Y2Pt4AgGe3 (yttrium platinum silver germanide) (space group P-4m2)
functional: DFT-r2SCAN
plasma frequency: 3.83 eV
rms Fermi velocity: 3.70 ×10⁵ m/s
resistivity times mean free path: 14.1 ×10⁻¹⁶ Ω m²
lowest plasma frequency: 3.15 eV
highest plasma frequency: 4.13 eV
resistivity times mean free path along best axis: 11.8 ×10⁻¹⁶ Ω m²

LaRhPdSbAs (space group P4/nmm)
functional: DFT-r2SCAN
states at the Fermi level per eV per atom of its element (As 4s): 0.026
states at the Fermi level per eV per atom of its element (As 4p): 0.40

CaNp(PO4)2 (space group C2)
functional: DFT-r2SCAN
sizes of spin moments (with spin-orbit coupling, Np): 2.53 μB
net spin moment (with spin-orbit coupling): 2.87 μB per formula unit

intermetallic Li4MgPt2In (space group P-4m2)
functional: DFT-r2SCAN
states at Fermi level with spin-orbit coupling: 0.30 per eV per atom

TlSr2AtO6 (space group R3)
functional: DFT-r2SCAN
energy above hull: 0.0 meV/atom
density: 7.33 g/cm³
formation energy with spin-orbit coupling: -1.586 eV/atom

PdGeF6 (space group R-3)
functional: DFT-r2SCAN
elastic constant (C15): -15.9 GPa

intermetallic Mo2Ga4Al3 (space group C2/m)
functional: DFT-r2SCAN
mean interband ε2 from 800 to 2500 nm: 18

Y3MgN (yttrium magnesium nitride) (space group R-3c)
functional: DFT-r2SCAN
states at the Fermi level: 0.51 per eV per atom

CaH2P2O7 (space group C2/c)
functional: r2SCAN shifted to the HSE06 gap
refractive index at long wavelengths: 1.55
electronic permittivity: 2.40
refractive index at 589 nm: 1.56
birefringence at long wavelengths: 0.068
birefringence at 589 nm: 0.070
Abbe number: 83
experiment: CaH2P2O7 (phase not stated): refractive index 1.518 (at 589 nm, along c)

LaPd3P (lanthanum palladium phosphide) (space group Aea2)
functional: DFT-r2SCAN
resistivity times mean free path along worst axis: 63.3 ×10⁻¹⁶ Ω m²

EuMg2Al2N4 (europium magnesium aluminum nitride) (space group Cm)
functional: DFT-r2SCAN
net magnetic moment: 0.8 μB per atom

ZnCr2GeO6 (space group R3)
functional: r2SCAN+U
net magnetic moment: 0.6 μB per atom

ilmenite-type TiSnO3 (space group R-3)
functional: r2SCAN+rVV10
mean Bader charge (Ti): 2.34 e
mean Bader charge (Sn): 1.43 e
mean Bader charge (O): -1.25 e

intermetallic Ru2CrGa (space group Fm-3m)
functional: r2SCAN + spin-orbit coupling
magnetic anisotropy constant: 1.72 MJ/m³
magnetic anisotropy energy: 0.57 meV per magnetic atom

intermetallic Ca2Ru2Ga3 (space group C2/m)
functional: DFT-r2SCAN
width of hyperbolic range: 0.00 eV
mean interband ε2 from 800 to 2500 nm: 26

CaMgCo2F8 (calcium magnesium cobalt fluoride) (space group Cmmm)
functional: GW (G0W0 from r2SCAN)
calculated least direct gap: 6.63 eV
calculated band gap with spin-orbit coupling: 6.62 eV
quasiparticle weight at valence top: 0.76
quasiparticle weight at conduction bottom: 0.76